DFT results

zinc-blende CdS in F-43m, #216 by r2SCAN+rVV10 -> cohesive energy 2.99 eV atom⁻¹ [experiment: CdS (P63mc): cohesive energy = 131.6 kcal/mol]